First-principles data

1. tetragonal MgIrZn [I4mm], (110) surface plane, 17.8 Å film: MS-B86bl density of states within about 0.2 eV of the Fermi level 0.395 states/eV per atom
2. rhombohedral Sc₄Rh₂PtGa [R3̄m], Vac_Sc× (14-fold site), 32-atom cell: HSE density of states within about 0.4 eV of the Fermi level 0.393 states/eV per atom
3. CaCuO2 [P4/mmm], neutral Li interstitial, 32-atom cell, from the pure elements: GGA-PBEsol formation energy 0.11 eV
4. monoclinic Na₇Ag₅Sb₄O₁₆ [P2]: SevenNet-0 (machine-learned potential) shear modulus (Hill average) 25.11 GPa, Young's modulus (Hill average) 65.16 GPa, highest zone-centre vibration of the computed cell 585.8 cm⁻¹, Poisson's ratio (Hill average) 0.297, longitudinal speed of sound in a polycrystal 4.001 km/s, transverse speed of sound in a polycrystal 2.149 km/s
5. hexagonal Nb₁₂AlSi₅C₆ [P6̄2m]: MACE-MPA-0 (machine-learned potential) transverse speed of sound in a polycrystal 3.505 km/s, elastic Debye temperature 482.6 K
6. tetragonal ThOsSi₃ [I4mm], (100) surface plane, 12.6 Å film: r2SCAN+rVV10 (remark: doubtful: it includes the strain energy of another functional's geometry) surface energy 1.82 J/m²
7. trigonal Ta₂TiSi₂C₅ [P3m1], N_C (next to 4 Si), 1 in 15: GGA-PBEsol density of states within about 0.4 eV of the Fermi level 0.396 states/eV per atom
8. Fe2Pd7 [Fmmm]: r²SCAN volume 14.5 Å³ per atom
9. tetragonal ThZn₄ [I4/mmm], Al_Zn (4-fold site), 1 in 20: r2SCAN+SOC density of states within about 0.4 eV of the Fermi level 0.459 states/eV per atom
10. cubic cadmium hexafluorozirconate [Fm3̄m], (001) surface plane, 12.7 Å film: r2SCAN+rVV10 calculated band gap 6.16 eV
11. orthorhombic Y₆Rh₅Ga [Immm], (001) surface plane, 21.7 Å film: N12 density of states within about 0.2 eV of the Fermi level 0.636 states/eV per atom
12. tetragonal ordered In₀.₅Al₀.₅P₀.₂₅Sb₀.₇₅ [P4̄m2], Vac_P×, 32-atom cell: r²SCAN mean outward shift of the defect site's first shell of neighbours -0.250 Å, largest shift of a host atom 0.296 Å
13. orthorhombic ordered LaHf₀.₅Zr₀.₅Pt [Ibam], (001) surface plane, 9.3 Å film: GGA-PBEsol density of states within about 0.2 eV of the Fermi level 1.070 states/eV per atom
14. Zr6C3N2 [C2/m]: r²SCAN density of states within about 0.4 eV of the Fermi level 0.293 states/eV per atom
15. trigonal BaRuV₂O₈ [P3̄m1], (101̄0) surface plane, 14.3 Å film: r²SCAN surface energy 1.35 J/m²
16. EuCl2 [Pnma]: GGA-PBEsol volume 23.8 Å³ per atom
17. orthorhombic Pt₃Ge₂ [Cmcm], Zr_Pt (10-fold site), 1 in 18: HSE density of states within about 0.4 eV of the Fermi level 0.274 states/eV per atom
18. WCoPt [Imm2]: GGA-PBEsol bulk modulus 309 GPa
19. triclinic Zr₆B₂CS₃ [P1̄], Vac_S× (site 1 of 2), 36-atom cell, from the pure elements: r2SCAN+SOC (remark: doubtful: it includes the strain energy of another functional's geometry) formation energy 3.94 eV
20. NiO2 [R-3m], sheet, 1 layer: HSE12 ionization energy 10.21 eV
21. hexagonal FrPbCO₃F [P6̄m2], (112̄0) surface plane, 13.5 Å film: GGA-PBEsol electron affinity 2.18 eV
22. triclinic Sn₂HgBi₂ [P1̄], (100) surface plane, 8.8 Å film: optB86b-vdW (remark: doubtful: it includes the strain energy of another functional's geometry) surface energy 0.46 J/m²
23. orthorhombic Ba₃Mg₆Cu₂AgIn₃ [Fmm2]: PET-OMAD-S (machine-learned potential) (remark: doubtful: it relaxed to a cell whose proportions differ from the given one's by over 8%) shear modulus (Hill average) 6.54 GPa, Young's modulus (Hill average) 18.49 GPa, highest zone-centre vibration of the computed cell 212.1 cm⁻¹, energy of mixing from BaMg2AgIn and BaMg2CuIn in the I4mm structure -0.037 meV/atom, Poisson's ratio (Hill average) 0.414, longitudinal speed of sound in a polycrystal 3.066 km/s
24. triclinic Y₆NiBr₁₀ [P1̄], (001) surface plane, 8.3 Å film: HSE surface energy 0.07 J/m²
25. Th2S2SeH2 [R-3m], sheet, 1 layer: optB86b-vdW calculated smallest direct gap 2.999 eV
26. Cu2CdGeS4 [I-42m], (100) surface, 13.6 Å film: PET-OMat-S+D3(BJ) (machine-learned potential) surface energy 1.04 J/m²
27. triclinic SrCuO₄ [P1̄]: GGA-PBEsol formation energy -1.23 eV per atom
28. Zr4BTe4 [C2/m], P substituting for Te (4-fold site), 1 in 12: DFT-LDA (remark: doubtful: it includes the strain energy of another functional's geometry) substitution energy 0.57 eV
29. tetragonal Mo₅Ag₂ [I4/mmm], Cu_Ag, 1 in 10: r²SCAN substitution energy -0.33 eV
30. famatinite (Cu₃SbS₄), Ge_S, 1 in 16: r²SCAN lattice constant a 5.380 Å, lattice constant c 10.80 Å, mean distance from the doped site to its 4 nearest neighbours 2.479 Å, change in volume per atom 0.875 %
31. HfH2Se2 [P-1]: r²SCAN lattice constant a 3.776 Å, lattice constant b 3.776 Å, lattice constant c 9.524 Å
32. monoclinic ZrSnS₂Se₂ [Cm], Sᵢ×, 24-atom cell, from the pure elements: PET-OMAD-S (machine-learned potential) formation energy 0.22 eV